Calculated properties

According to DFT-r2SCAN, the alpha-C₃Mg₂ (011) surface has an ionisation energy of 3.66 eV. At the DFT-r2SCAN level, the (130) surface plane of strontium calcium magnesium phosphide SrCaMgP₂ (space group Cmc2₁) shows an ionisation energy of 3.31 eV. At the r²SCAN+rVV10 level, the Cd₂P₃SbSn₂ (001) surface (space group C2) shows an ionisation energy of 4.75 eV. According to DFT-r2SCAN, the (010) surface of Na2UO4 (space group Pbam) has an ionisation energy of 5.27 eV. At the DFT-r2SCAN level, the AsLi₂NaO₄ (010) surface (space group Pmn2₁) shows an ionisation energy of 6.48 eV. At the DFT-r2SCAN level, the Ge₄O₉Sn (100) surface (space group C2) shows an ionisation energy of 6.34 eV. According to r²SCAN+U+rVV10, the KCo(C₂H₈N₂)(CO₃)₂·H₂O (010) surface (space group P2/c) (spin polarization neglected) has an ionisation energy of 5.82 eV. At the DFT-r2SCAN level, the (100) surface plane of strontium titanium oxide SrTi₂O₅ (space group Pnma) shows an ionisation energy of 5.57 eV. According to DFT-r2SCAN, the Al₂O₇Si₂ (110) surface (space group C2/m) has an ionisation energy of 8.22 eV. At the r²SCAN+rVV10 level, the (010) surface plane of zinc gold fluoride ZnAu₂F₈ (space group P2₁/c) shows an ionisation energy of 8.77 eV. According to r²SCAN+rVV10, the (100) surface of HgInAlS4 (space group I-4) has an ionisation energy of 6.67 eV. At the DFT-r2SCAN level, the (100) surface of PbY16Zn7S32 (space group P-43m) shows an ionisation energy of 5.62 eV. According to DFT-r2SCAN, the (131) surface plane of calcium cadmium oxide Ca₅CdO₆ (space group C2/m) has an ionisation energy of 4.35 eV. At the r²SCAN+rVV10 level, the (100) surface plane of strontium manganese tin oxide Sr₂MnSn₂O₈ (space group C2/m) shows an ionisation energy of 3.33 eV. At the DFT-r2SCAN level, the pyrochlore Ge₂O₇Y₂ (211) surface (space group Fd3̄m) shows an ionisation energy of 6.04 eV. At the DFT-r2SCAN level, the (100) surface plane of cadmium titanium oxide Cd₂TiO₄ (space group Fd3̄m) shows an ionisation energy of 6.88 eV. At the r²SCAN+rVV10 level, the (101̄) surface plane of strontium ytterbium niobium oxide Sr₂YbNbO₆ (space group P2₁/c) shows an ionisation energy of 5.42 eV. At the DFT-r2SCAN level, the chalcopyrite As₂GeZn (110) surface (space group I4̄2d) shows an ionisation energy of 5.18 eV. At the DFT-r2SCAN level, the (101) surface plane of lithium aluminum chloride LiAlCl₄ (space group P4̄2c) shows an ionisation energy of 7.95 eV. According to r²SCAN+rVV10, the (100) surface plane of potassium tin oxide K₂Sn₂O₃ (space group I2₁3) has an ionisation energy of 1.63 eV. According to r²SCAN+rVV10, the (110) surface of Al2SbAs (space group I-42d) has an ionisation energy of 5.35 eV. At the r²SCAN+U+rVV10 level, the (001) surface plane of copper chromium oxide Cu₅Cr₂O₁₀ (space group P1̄) shows an ionisation energy of 6.53 eV. At the r²SCAN+rVV10 level, the (100) surface plane of lithium magnesium chloride Li₂Mg₃Cl₈ (space group C2/m) shows an ionisation energy of 8.67 eV. At the DFT-r2SCAN level, the (001) surface of BaY2O4 (space group Pnma) shows an ionisation energy of 4.89 eV.